| formula | space group | case | method | remark | result |
|---|---|---|---|---|---|
| CdHgSe$_{2}$ | P3m1, trigonal | neutral mercury-on-cadmium antisite, 36-atom cell | PBE | - | average displacement of first-nearest-neighbor atoms away from the defect site 0.020 Å; displacement d$_{max}$ of the most displaced host atom 0.022 Å |
| Hf$_{3}$Zr$_{3}$C$_{2}$N$_{4}$ | Pm, monoclinic | - | PBEsol | - | calculated energy band gap 0.0 eV |
| Cd$_{4}$S$_{3}$Te | Pmm2, orthorhombic | - | WC | - | effective mass of electrons 0.09 m₀ |
| In$_{3}$AlP$_{4}$(11-20) surface | P3m1, trigonal | 8.1 Å film | PET-MAD-S 1.6 (machine-learned potential) | - | surface energy σ 0.7 J m⁻² |
| Fe$_{4}$Co$_{6}$MnPdNi$_{4}$ | Fmmm, orthorhombic | - | AM05 | doubtful: it includes the strain energy of another functional's geometry | formation energy per atom 0.0 eV per atom |
| ZnSiO3 | C2/m | (100) surface, 11.8 Å film | HSE06@PBE | - | calculated energy band gap 3.3 eV |
| GaSe | - | 2D sheet | PBEsol | - | unit cell dimension a 3.758 Å; height difference Δz between the highest and lowest atoms 4.804 Å |
| PtAuGe$_{8}$ | C222, orthorhombic | - | SCAN | doubtful: it includes the strain energy of another functional's geometry | formation energy per atom 0.0 eV per atom |